At the r2SCAN+U level, CdInNpCl6 (P-31c, trigonal) shows a magnetisation μ_0M of 0.16 T.
At the r2SCAN level, ScPd3Ga2 (P-3m1, trigonal) shows a formation energy per atom of -0.78 eV atom⁻¹.
According to r2SCAN+rVV10, K2NaLaBr6 (P2_1/c, monoclinic) has a formation energy per atom of -2.06 eV atom⁻¹.
At the r2SCAN level, TlBa2NpO6 (C2/m, monoclinic) shows a formation energy per atom of -2.67 eV atom⁻¹.